Calculated properties

When gaseous SiH2F(NsBu2) (name: (di-sec-butylamino)fluorosilane) is calculated with G0W0@ωB97X-D3(BJ)//ωB97X-D3(BJ), the IE of occupied level 7, numbered from the top with degenerate levels merged is 12.9 eV, the IE of occupied level 8, numbered from the top with degenerate levels merged is 13.4 eV, the IE of occupied level 9, numbered from the top with degenerate levels merged is 13.8 eV, the IE of occupied level 10, numbered from the top with degenerate levels merged is 14.3 eV, the IE of occupied level 11, numbered from the top with degenerate levels merged is 14.8 eV and the IE of occupied level 12, numbered from the top with degenerate levels merged is 14.8 eV.
When an In atom (bonded to 6 O; to 5 O without the defect; 3.62 Å from the defect) at an O vacancy holding two H (charge +2; as one H on metal and a hydroxyl; the missing O was bonded to 3 In and 1 Zn; nearest metals Zn at 1.7 Å, In at 2.0 Å, In at 2.6 Å, In at 3.0 Å and In at 3.6 Å) in amorphous In-Zn oxide (In:Zn = 1:3) is calculated with r²SCAN (remark: such values missed their lab check, which had only other elements; a learned potential made the glass), the C_Q(¹¹⁵In) is -209 MHz and the ηQ is 0.89.
When a Co atom (bonded to 7 C, and to Si of the surface) of intact adsorbed CoCp(CO)2 on dried amorphous SiO2, with strained, exposed Si and 1.4 free OH per nm² (coverage 0.69 per nm²) is calculated with r2SCAN ΔSCF on r2SCAN+rVV10 geometries (remark: not checked against measurements; one small patch, and a learned potential made the glass; the surface is metastable, as it has a lower form; at best metastable, as a reacted form is lower; less sure for a transition metal in a compound), the core-level Co 2p3/2 binding-energy shift relative to Co bonded to 7 C in gaseous CoCp(CO)2 is 1.14 eV, the initial-state part of the Co 2p3/2 shift (relative to Co bonded to 7 C in gaseous CoCp(CO)2) is 2.11 eV and the final-state (screening) part of the Co 2p3/2 shift (relative to Co bonded to 7 C in gaseous CoCp(CO)2) is -0.97 eV.
We ran RPBE//rev-vdW-DF2 on MoO2Br adsorbed on Si-terminated Mo3Si(110) precovered with 11.8 O per nm² (1.35 nm² cell) (remark: the same calculation in rev-vdW-DF2 missed its lab check on clean surfaces; the surface itself rearranges; the layer rearranges into a higher form than its reference, and a lower one may exist; the layer has a lower arrangement that the search missed; the clean surface was searched harder than the layer) and found that its change in adsorbate binding energy from the clean surface (positive = weakened, negative = strengthened) is 0.91 eV.